First-principles data

| crystal | space group | case | functional | remark | E$_{surf}$ [J/m^2] |
|---|---|---|---|---|---|
| PtCo$_{4}$Ir$_{2}$ (100) | No. 44 | 3.9 Å thin film | LDA | doubtful: it includes the strain energy of another functional's geometry | 3.4 |